* (10$\bar{1}$1) hexagonal ZrMn$_{6}$Ge$_{6}$ surface [P6/mmm], 11.5 Å thick layer: DFT (PBEsol) density of states within about 0.2 eV of the Fermi energy 0.585 states/eV per atom, spin polarization around the Fermi energy 3.18 %, largest local magnetic moment (spin contribution) 2.793 μB
* (100) K2NiF4-type Sr$_{2}$RuO$_{4}$ surface, 3.8 Å thick layer: DFT (r2SCAN) density of states within about 0.2 eV of the Fermi energy 0.705 states/eV per atom
* hexagonal Ta$_{4}$SnC$_{2}$P [P$\bar{6}$m2]: hybrid DFT (HSE06) density of states within about 0.2 eV of the Fermi energy 0.318 states/eV per atom
* (110) tetragonal TiRh$_{4}$Al$_{5}$ surface [P4/mmm], 6.3 Å thick layer: HISS density of states within about 0.2 eV of the Fermi energy 0.449 states/eV per atom